{"formula": "aqueous cleavage of the Ge-O bond of Ge(GeH3)2(OH)-OGeH3 (a cluster model of germanium's native oxide) by acid hydrolysis with H3O⁺", "case": "3 additional explicit water molecules, 1 M etchant, associative mechanism", "xc": "PBE0-D3(BJ)/SMD//B3LYP-D4", "remark": "this method missed its lab check; the change with temperature is unreliable", "log10 of the per-bond transition state theory rate in s⁻¹ at 80 °C in 1 M etchant": 6.2, "log10 of the per-bond transition state theory rate in s⁻¹ at 160 °C in 1 M etchant": 5.6}
{"formula": "aqueous peracetic acid oxidizing the Si-Si bond of the SiGe model cluster Si(OH)₃-Si(GeH₃)₃", "case": "3 more waters included explicitly, 1 mol dm⁻³ etchant, oxidation proceeds stepwise", "xc": "LC-ωPBE-D3(BJ)/SMD//B3LYP-D4", "remark": "this method missed its lab check; the change with temperature is unreliable", "log10 of the per-bond transition state theory rate in s⁻¹ at 80 °C in 1 M etchant": -1.6}
{"formula": "aqueous cleavage of the Si-H bond of SiF₃-H by OH⁻ with N(CH₃)₄⁺", "case": "explicit solvation by 3 extra waters, 1 molar etchant in preassociated form, associative channel", "xc": "r2SCAN-D4/SMD//B3LYP-D4", "remark": "this method missed its lab check; the change with temperature is unreliable; another path, with a much lower barrier, may be taken instead", "log₁₀(k_TST/s⁻¹) per bond (80 °C, [preassociated etchant] = 1 M)": 0.6}
{"formula": "the aqueous oxidation of the Si-Si bond of Si(NH2)3-SiH3 (a cluster model of silicon-rich nitride) by H2O2", "case": "3 further explicit waters, etchant at 1 mol/L, multistep oxidation", "xc": "ωB97M-V/C-PCM//B3LYP-D4", "remark": "this method missed its lab check; the change with temperature is unreliable", "log10 of the per-bond transition state theory rate in s⁻¹ at 80 °C in 1 M etchant": 3.5}
{"formula": "wet-etch step cleaving the Ge-H bond of GeH(SiH₃)₂-H (SiGe cluster model) with OH⁻ and N(CH₃)₄⁺ in water", "case": "3 more waters included explicitly, 1 mol dm⁻³ etchant with its components already associated, proceeds directly with no adduct", "xc": "r2SCAN-D4/SMD//B3LYP-D4", "remark": "this method missed its lab check; the change with temperature is unreliable; rough, as its top isn't a saddle; ωB97M-V's barriers for Ge and SiGe are far above those from measured etch rates", "log₁₀(k_TST/s⁻¹) per bond (80 °C, [preassociated etchant] = 1 M)": -8.1}
{"formula": "Sc-N bond breaking by HF(aq) plus H₃O⁺(aq) in ScN modeled as a Sc(OH)F(H₂O)-NHSc(OH)₂(H₂O) cluster", "case": "pathway with the new ligand coordinating to the metal first, 3 additional explicit waters, preformed etchant complex at 1 mol/L", "xc": "LC-ωPBE-D3(BJ)/SMD//B3LYP-D4", "remark": "this method missed its lab check; the change with temperature is unreliable; the metal has fewer neighbors than in many solids, so may react far more easily than its film; the metal may hold too few waters; ωB97M-V's barriers on metals are below measured ones; forms with a further bridge, which can be much lower, were left out", "log₁₀(k_TST/s⁻¹) per bond (80 °C, [preassociated etchant] = 1 M)": 4.8}
{"formula": "the aqueous cleavage of the Si-Si bond of Si(SiH3)(OH)2-SiH3 (a cluster model of silicon) by HF2⁻", "case": "2 further explicit waters, etchant at 1 mol/L, associative path", "xc": "LC-ωPBE-D3(BJ)/SMD//B3LYP-D4", "remark": "this method missed its lab check; the change with temperature is unreliable", "log10 of the per-bond transition state theory rate in s⁻¹ at 80 °C in 1 M etchant": 0.5}
{"formula": "HF attack on a Ga(OH)₂(H₂O)-AsH₂ cluster representing GaAs with Ga–As bond rupture in aqueous medium", "case": "plus 6 explicit H2O, etchant conc. 1 M, route beginning with attachment of the incoming group to the metal", "xc": "PBE0-D3(BJ)/SMD//B3LYP-D4", "remark": "this method missed its lab check; the change with temperature is unreliable; the metal has fewer neighbors than in many solids, so may react far more easily than its film; the metal may hold too few waters; ωB97M-V's barriers on metals are below measured ones", "log10 of the per-bond transition state theory rate in s⁻¹ at 80 °C in 1 M etchant": 2.7}
{"formula": "the aqueous cleavage of the Ge-O bond of GeH(GeH3)2-OH (a cluster model of germanium) by water", "case": "3 further explicit waters, in pure water, associative path", "xc": "r2SCAN-D4/SMD//B3LYP-D4", "remark": "this method missed its lab check; the change with temperature is unreliable", "log10 of the Eyring rate constant per bond (s⁻¹) in pure water at 80 °C": -2.0, "log10 of the Eyring rate constant per bond (s⁻¹) in pure water at 160 °C": -0.7}
{"formula": "HF attack on a SnF₃-OSn(OH)₃ cluster representing SnO₂ with Sn–O bond rupture in aqueous medium", "case": "plus 3 explicit H2O, etchant conc. 1 M, route beginning with attachment of the incoming group to the metal", "xc": "r2SCAN-D4/SMD//B3LYP-D4", "remark": "this method missed its lab check; the change with temperature is unreliable; the metal has fewer neighbors than in many solids, so may react far more easily than its film; the metal may hold too few waters; ωB97M-V's barriers on metals are below measured ones; forms with a further bridge, which can be much lower, were left out", "log10 of the per-bond transition state theory rate in s⁻¹ at 80 °C in 1 M etchant": 2.4}
{"formula": "Si-Si bond oxidation by peracetic acid in water (Si cluster model SiF₃-SiH(SiH₃)₂)", "case": "3 more waters included explicitly, 1 mol dm⁻³ etchant, oxidation proceeds stepwise", "xc": "r2SCAN-D4/SMD//B3LYP-D4", "remark": "this method missed its lab check; the change with temperature is unreliable", "log10 of the per-bond transition state theory rate in s⁻¹ at 80 °C in 1 M etchant": 7.8}
{"formula": "splitting of Si(CH₃)(OH)₂-NHSiH₃ (model cluster for SiCN) at its Si–N bond by the HF₂⁻ anion together with the NH₄⁺ cation in aqueous medium", "case": "explicit solvation by 3 extra waters, 1 molar etchant in preassociated form, associative channel", "xc": "r2SCAN-D4/SMD//B3LYP-D4", "remark": "this method missed its lab check; the change with temperature is unreliable; ωB97M-V's Si-N barriers are far below those from measured etch rates", "log₁₀(k_TST/s⁻¹) per bond (80 °C, [preassociated etchant] = 1 M)": 3.2}
{"formula": "the aqueous cleavage of the Si-C bond of Si(OH)2F-CH3 (a cluster model of a low-k organosilicate) by OH⁻ with N(CH3)4⁺", "case": "3 further explicit waters, etchant at 1 mol/L, its parts already together, associative path", "xc": "r2SCAN-D4/SMD//B3LYP-D4", "remark": "this method missed its lab check; the change with temperature is unreliable; B3LYP-D4 and ωB97M-V disagree, so the saddle may be misplaced", "log₁₀(k_TST/s⁻¹) per bond (80 °C, [preassociated etchant] = 1 M)": -6.1}
{"formula": "H₃PO₄ attack on a Sn(OH)₃-OSn(OH)₃ cluster representing SnO₂ with Sn–O bond rupture in aqueous medium", "case": "plus 6 explicit H2O, etchant conc. 1 M, route beginning with attachment of the incoming group to the metal", "xc": "ωB97M-V/C-PCM//B3LYP-D4", "remark": "this method missed its lab check; the change with temperature is unreliable; the metal has fewer neighbors than in many solids, so may react far more easily than its film; the metal may hold too few waters; ωB97M-V's barriers on metals are below measured ones; forms with a further bridge, which can be much lower, were left out", "log10 of the per-bond transition state theory rate in s⁻¹ at 80 °C in 1 M etchant": 4.0, "log10 of the per-bond transition state theory rate in s⁻¹ at 160 °C in 1 M etchant": 5.8}
{"formula": "aqueous-phase hydrolysis of the Ga-N linkage by water in the Ga(OH)F(H₂O)-NHGa(OH)₂(H₂O) cluster representing GaN", "case": "3 extra explicit H2O, pure water, hydrolysis reaction", "xc": "r2SCAN-D4/SMD//B3LYP-D4", "remark": "this method missed its lab check; the change with temperature is unreliable; the metal has fewer neighbors than in many solids, so may react far more easily than its film; the metal may hold too few waters; ωB97M-V's barriers on metals are below measured ones; forms with a further bridge, which can be much lower, were left out", "log10 of the Eyring rate constant per bond (s⁻¹) in pure water at 80 °C": 4.8, "log10 of the Eyring rate constant per bond (s⁻¹) in pure water at 160 °C": 5.0}
{"formula": "aqueous cleavage of the Sn-O bond of Sn(CH3)(OH)2-OSn(OH)2CH3 (a cluster model of a tin-oxo resist) by oxalic acid", "case": "plus 3 explicit H2O, etchant conc. 1 M, route beginning with attachment of the incoming group to the metal", "xc": "r2SCAN-D4/SMD//B3LYP-D4", "remark": "this method missed its lab check; the change with temperature is unreliable; the metal has fewer neighbors than in many solids, so may react far more easily than its film; the metal may hold too few waters; ωB97M-V's barriers on metals are below measured ones; forms with a further bridge, which can be much lower, were left out", "log10 of the per-bond transition state theory rate in s⁻¹ at 80 °C in 1 M etchant": 7.3}
{"formula": "the aqueous cleavage of the Si-N bond of Si(OH)2F-NHSiH3 (a cluster model of silicon nitride) by OH⁻ with N(CH3)4⁺", "case": "3 further explicit waters, etchant at 1 mol/L, its parts already together, associative path", "xc": "PBE0-D3(BJ)/SMD//B3LYP-D4", "remark": "this method missed its lab check; the change with temperature is unreliable; ωB97M-V's Si-N barriers are far below those from measured etch rates", "log₁₀(k_TST/s⁻¹) per bond (80 °C, [preassociated etchant] = 1 M)": 2.8}
{"formula": "aqueous cleavage of the Si-P bond of SiF3-PH2 (a cluster model of phosphorus-doped silicon) by F⁻", "case": "3 additional explicit water molecules, 1 M etchant, associative mechanism", "xc": "ωB97M-V/C-PCM//B3LYP-D4", "remark": "this method missed its lab check; the change with temperature is unreliable", "log10 of the per-bond transition state theory rate in s⁻¹ at 80 °C in 1 M etchant": 3.6}
{"formula": "Si–N bond-breaking reaction of SiH(OH)₂-NHSiH₃ (a cluster representing silicon nitride) with HF and H₃PO₄ in water", "case": "explicit solvation by 3 extra waters, 1 molar etchant in preassociated form, associative channel", "xc": "ωB97M-V/C-PCM//B3LYP-D4", "remark": "this method missed its lab check; the change with temperature is unreliable; ωB97M-V's Si-N barriers are far below those from measured etch rates", "log₁₀(k_TST/s⁻¹) per bond (80 °C, [preassociated etchant] = 1 M)": 4.1, "log₁₀(k_TST/s⁻¹) per bond (160 °C, [preassociated etchant] = 1 M)": 3.8}
{"formula": "H₃PO₄ attack on a SiF₃-OSi(OH)₃ cluster representing SiO₂ with Si–O bond rupture in aqueous medium", "case": "2 additional explicit water molecules, 1 M etchant, associative mechanism", "xc": "ωB97M-V/C-PCM//B3LYP-D4", "remark": "this method missed its lab check; the change with temperature is unreliable; a lower path may exist", "log10 of the per-bond transition state theory rate in s⁻¹ at 80 °C in 1 M etchant": 3.4, "log10 of the per-bond transition state theory rate in s⁻¹ at 160 °C in 1 M etchant": 3.0}
{"formula": "the aqueous cleavage of the Si-Si bond of Si(SiH3)2(OH)-SiH3 (a cluster model of silicon) by OH⁻", "case": "no further explicit waters, etchant at 1 mol/L, associative path", "xc": "r2SCAN-D4/SMD//B3LYP-D4", "remark": "this method missed its lab check; the change with temperature is unreliable; with so few waters the barrier may be far off", "log10 of the per-bond transition state theory rate in s⁻¹ at 80 °C in 1 M etchant": 3.0}
{"formula": "oxidation of the Ge–H bond in GeH₃-H by ClO⁻ in water", "case": "3 additional explicit water molecules, 1 M etchant, single-step oxidation", "xc": "LC-ωPBE-D3(BJ)/SMD//B3LYP-D4", "remark": "this method missed its lab check; the change with temperature is unreliable; B3LYP-D4 and ωB97M-V disagree, so the saddle may be misplaced; only the oxidant's O transfer was searched, and its Cl transfer may be much faster; ωB97M-V's barriers for Ge and SiGe are far above those from measured etch rates", "log10 of the per-bond transition state theory rate in s⁻¹ at 80 °C in 1 M etchant": -12.1}
{"formula": "Si-O bond-breaking step in wet etching of low-k OSG (modeled by the Si(OSiH₃)₂(CH₃)-OSiH₃ cluster) by H₃PO₄ plus H₃O⁺ in water", "case": "3 more waters included explicitly, 1 mol dm⁻³ etchant with its components already associated, proceeds directly with no adduct", "xc": "PBE0-D3(BJ)/SMD//B3LYP-D4", "remark": "this method missed its lab check; the change with temperature is unreliable", "log₁₀(k_TST/s⁻¹) per bond (80 °C, [preassociated etchant] = 1 M)": -0.7, "log₁₀(k_TST/s⁻¹) per bond (160 °C, [preassociated etchant] = 1 M)": -0.1}
{"formula": "aqueous reaction SnF₃-OSi(OH)₃ + F⁻ (Sn–O cleavage, Sn silicate cluster model)", "case": "plus 3 explicit H2O, etchant conc. 1 M, route beginning with attachment of the incoming group to the metal", "xc": "LC-ωPBE-D3(BJ)/SMD//B3LYP-D4", "remark": "this method missed its lab check; the change with temperature is unreliable; rough, as its top isn't a saddle; the metal has fewer neighbors than in many solids, so may react far more easily than its film; the metal may hold too few waters; ωB97M-V's barriers on metals are below measured ones; forms with a further bridge, which can be much lower, were left out", "log10 of the per-bond transition state theory rate in s⁻¹ at 80 °C in 1 M etchant": 2.4}